DFT results

formula & case & theory & remark & result \\
\hline
W at the Σ11 [1-10] symmetric tilt grain boundary with (113) boundary plane in fcc Ir & substituting for Ir, 8.16 solute atoms per nm² & PBEsol + SOC + Landauer transport & the same calculation in r2SCAN missed its lab check on pure metals' clean boundaries; may not be converged & specific resistance added to the clean boundary's 0.533 fΩ m²; specific resistance 0.862 fΩ m²; mean electron reflection probability 62.5 %; Landauer conductance per area 0.7257 ×10¹⁵ S/m² \\
2H polytype of MoSe$_{2}$ (P63/mmc) with bromine replacing 6.25% of the selenium (2.0×10²¹ dopant atoms per cm³) & bulk layered crystal, periodic array of neutral dopants, at the undoped r2SCAN+rVV10 lattice, no spin-orbit coupling & r2SCAN on r2SCAN+rVV10 geometries & not checked against measurements & Fermi level above the conduction band edge (undoped host with as many electrons in rigid bands) 0.228 eV; density of states at the Fermi level (undoped host with as many electrons in rigid bands) 2e+22 per eV per cm³ \\